Calculated properties

At the harmonic transition-state theory on optB88-vdW//rev-vdW-DF2 level, CH3C(O)CC(CH2)O* + O* -> CH3C(O)CC(CH)O* + OH* on Mo (110) (remark: the same calculation in rev-vdW-DF2 missed its lab check on barriers) shows a 200 °C forward rate constant per site at unit coverages, log10(k/s⁻¹) of -4.6, a 300 °C forward rate constant per site at unit coverages, log10(k/s⁻¹) of -1.6, a 400 °C forward rate constant per site at unit coverages, log10(k/s⁻¹) of 0.6 and a log10 of the site-normalized backward rate constant in s⁻¹ at unit coverages, 300 °C of 7.4.

According to harmonic transition-state theory on rev-vdW-DF2, formation of cyclo[C(CH2CH3)CH2CH2CH2CH2CH]* and H* from cyclo[C(CH2CH3)CH2CH2CH2CH2CH2]* on the Ru(10-15) facet (remark: this method missed its lab check on barriers) has a log10 kf(200 °C) in s⁻¹ of 11.5, a log10 kf(300 °C) in s⁻¹ of 11.8, a log10 kf(400 °C) in s⁻¹ of 12.1 and a log10 of the site-normalized backward rate constant in s⁻¹ at unit coverages, 300 °C of 4.6.